Computed values

At the hybrid DFT (HSE06) level, substitutional B on the Al site adjacent to a N self-interstitial (B_Al–N_i) in w-AlN (charge 0, spin 1/2, about Cs symmetry, nucleus: Al with 5 N at 1.86 to 2.28 Å, 2.28 Å from the atom with the most spin, mean of 2 alike) shows a ²⁷Al C_Q of 9.43 MHz, an electric field gradient asymmetry parameter of 0.41, a Voronoi spin population of the atom of 0.018 electrons, a s-orbital spin population in the atom's PAW sphere of 0.002 electrons, a net p-electron spin within the atom's projector augmented-wave sphere of 0.002 electrons and an integrated d spin density inside the atomic PAW sphere of 0.007 electrons.

At the PBEsol on HSE06 geometries level, substitutional Mg on the Al site adjacent to substitutional Y on the Al site (Mg_Al–Y_Al) in α-Al2O3 (R-3c) (charge 0, spin 1/2, about C1 symmetry, nucleus: Al with 6 O at 1.80 to 1.99 Å, 1.97 Å from the atom with the most spin) (remark: the sign means little, as η is near 1) shows a ²⁷Al C_Q of 3.85 MHz.